Simulation summary

DFT-r2SCAN predicts that Y3U2Ru4 (space group C2/m, monoclinic) has a shear modulus of 47 GPa and a Young's modulus of 123 GPa.

DFT-r2SCAN gives ZnAl2Se2S2 (space group C2, monoclinic) a formation energy of -1.09 eV per atom.

r2SCAN (on a learned potential's structures, which DFT didn't relax again where its forces were small, with any size correction from that potential's own relaxations) predicts that TbRhO3 (space group Pnma) has a migration barrier for interstitial Cu along the easiest path of 0.696 eV.

the study of a defect (r2SCAN, against HSE06's band edges) gives Co in an interstitial position (Co_i) in HgCdSeS (space group R3m, rhombohedral) an interstitial's formation energy in mid-gap, from its element of 0.10 eV.